Simulation summary

At the GGA-PBEsol level, RhAuMg2 [No. 123] shows a bulk modulus B of 114 GPa.

According to GGA-PBEsol, MoW2Nb [No. 225] has a bulk modulus B of 277 GPa.

At the SevenNet-l3i5 (machine-learned potential) level, AlNiCoNb [No. 216] (under 1.5 GPa pressure) shows an average volume per atom of 13.2 Å³ per atom.

At the r2SCAN meta-GGA level, NiCdC2O6 [No. 148] ((0001) biaxial strain, ε = -2%) (remark: without LO-TO splitting) shows an ω_max(Γ) of 1435 cm-1.

At the EAM (force field) level, L12 Pt3Zr [No. 221] (+1.5% biaxial strain in (001), no Poisson relaxation) shows a strain energy of 6.434 meV/atom and a half-trace of the in-plane stress tensor (compression negative) of 3.789 GPa.

According to OFR2, half-Heusler InLiGe has an electronic DOS in a window of about ±0.2 eV centered on the Fermi energy of 0.013 states/eV per atom.

According to HSE12s, Zn2PdY3 [No. 164] has a calculated electronic band gap of 0.00 eV.

According to BLYP, Sn2NiAuPd [No. 156] ((10-10) biaxial strain, ε = +0.5%) has an electronic DOS in a window of about ±0.2 eV centered on the Fermi energy of 0.403 states/eV per atom.